Simulation summary

1. hexagonal Cs1 Dy1 S2 (space group P6_3/mmc, hexagonal): r2SCAN+rVV10 (remark: 4f moments left out) net magnetization 0.00 μ_B/atom
2. Mg4P2Te (space group I-4m2): DFT-HSE06 net magnetization 0.00 μ_B/atom
3. tetragonal Ni1 Si1 Ta4 (space group P4/mcc, tetragonal): DFT-r2SCAN net magnetization 0.00 μ_B/atom
4. Li2FeO3 (space group C2/m): DFT-r2SCAN net magnetization 0.00 μ_B/atom
5. hexagonal Au5 Na1 (space group P6/mmm, hexagonal): DFT-r2SCAN net magnetization 0.00 μ_B/atom
6. orthorhombic Co2 Na2 O5 (space group Ccc2, orthorhombic): r2SCAN+U net magnetization 0.00 μ_B/atom
7. hexagonal Ca1 I6 Ra2 (space group P-62m, hexagonal): r2SCAN+rVV10 net magnetization 0.00 μ_B/atom
8. TlInGeTe4 (space group I-4): r2SCAN+rVV10 net magnetization 0.00 μ_B/atom
9. orthorhombic As1 Cs1 Hf1 Mn1 S2 (space group Cmcm, orthorhombic): r2SCAN+rVV10 net magnetization 0.00 μ_B/atom
10. ThIrH3 (space group P-6m2): DFT-r2SCAN net magnetization 0.00 μ_B/atom
11. K2Ba4Si2O9 (space group I4/m): DFT-r2SCAN net magnetization 0.00 μ_B/atom
12. tetragonal In2 Mg1 Se4 (space group I-42m, tetragonal): r2SCAN+rVV10 net magnetization 0.00 μ_B/atom
13. U2WC3 (space group P-3m1): DFT-r2SCAN net magnetization 0.00 μ_B/atom
14. monoclinic Li1 O6 V3 (space group Cm, monoclinic): DFT-r2SCAN net magnetization 0.40 μ_B/atom
15. cubic Cu1 Li1 Mg1 Si1 (space group F-43m, cubic): DFT-PBE net magnetization 0.00 μ_B/atom
16. cubic As1 Ir1 (space group F-43m, cubic): r2SCAN+rVV10 net magnetization 0.00 μ_B/atom